{"compound": "bare Cu(111) surface", "system": "surface Cu atom (bonded to 9 Cu, and to O of the adsorbate; 0.1 Å above the adsorbate-free surface's top heavy atom) beside intact adsorbed SiPh(OMe)3, adsorption density 0.67 nm⁻²", "method": "r2SCAN on r2SCAN+rVV10 geometries", "net Bader charge of the copper atom in the ground state [e]": 0.10, "Bader charge on Cu in the core-hole state, including the charge of the hole [e]": 0.60}
{"compound": "clean Cu2O(111) surface", "system": "surface Cu atom (bonded to O, and to Cl of the adsorbate; 0.7 Å below the adsorbate-free surface's top heavy atom; Cu-O 1.89 Å, Cu-adsorbate Cl 2.24 Å) beside reacted SiCl4 (split into Cl3Si (on Cu and O) and Cl (on Cu)), adsorption density 0.81 nm⁻²", "method": "r2SCAN on r2SCAN+rVV10 geometries", "remark": "another termination may be more stable; the surface is metastable, as it has a lower form; includes a rearrangement of the slab; other products may be lower", "net Bader charge of the copper atom in the ground state [e]": 0.49, "Bader charge on Cu in the core-hole state, including the charge of the hole [e]": 1.04}